TiSi4C5 [R3m]
functional: PET-OMat-S (machine-learned potential)
compression modulus: 192 GPa

TaSiC2 [P3m1]
functional: PET-OMat-S (machine-learned potential)
compression modulus: 194 GPa

CrAuO2 [R-3m], at 10 GPa
functional: PBEsol
compression modulus: 232 GPa

PdPt3 [Pm-3m]
functional: EAM (force field)
compression modulus: 284 GPa